r2SCAN+U run on CsAcW2O7 in P4/mmm, #123 finished: atomic volume = 16 Å³ per atom
r2SCAN+U run on TlPu3Br8 in R-3m, #166 finished: number of electrons in occupied 4p states per Br atom = 5.3, centre of gravity of the occupied Br 4p states with respect to the Fermi energy = -4.62 eV
r2SCAN run on Hf3Zr2Sn in Cmmm, #65 finished: number of electrons in occupied 5d states per Hf atom = 3.0, centre of gravity of the occupied Hf 5d states with respect to the Fermi energy = -1.55 eV, number of electrons in occupied 4d states per Zr atom = 3.2, centre of gravity of the occupied Zr 4d states with respect to the Fermi energy = -1.47 eV, number of electrons in occupied 5s states per Sn atom = 1.3, centre of gravity of the occupied Sn 5s states with respect to the Fermi energy = -8.21 eV
r2SCAN run on Co5Al4Si in P4/mmm, #123 finished: CIELAB lightness L* = 72, a* coordinate in CIELAB color space = 0.00, CIE 1976 b* coordinate = 4, chroma C* = 4
HSE06 run on AuVS2 in R-3m finished: calculated band gap = 0.6 eV
r2SCAN+rVV10 run on HfGe2F8 in C2/m, #12 finished: band gap pressure coefficient = -89.0 meV/GPa, calculated band gap volume deformation potential = 2.16 eV, calculated volume deformation potential of the minimum direct band gap = 3.09 eV, bulk modulus of elasticity = 24.3 GPa
r2SCAN run on RhPtZn4Ge2 in P-6m2, #187 finished: number of electrons in occupied 4d states per Rh atom = 8.6, centre of gravity of the occupied Rh 4d states with respect to the Fermi energy = -3.26 eV, number of electrons in occupied 5d states per Pt atom = 9.1, centre of gravity of the occupied Pt 5d states with respect to the Fermi energy = -4.65 eV, number of electrons in occupied 3d states per Zn atom = 10, centre of gravity of the occupied Zn 3d states with respect to the Fermi energy = -7.86 eV
r2SCAN shifted to the HSE06 gap run on Cs3SbF8 in P63mc, #186 finished: absorption threshold for vertical transitions at α = 1 μm⁻¹ = 5.32 eV, calculated optical absorption onset relative to Eg = 0.25 eV, absorption threshold for vertical transitions at α = 10 μm⁻¹ = 7.73 eV, direct contribution to the absorption coefficient at 589 nm = 0.00 per μm, photovoltaic efficiency limit of a 0.5 μm film from direct optical transitions = 0.0 %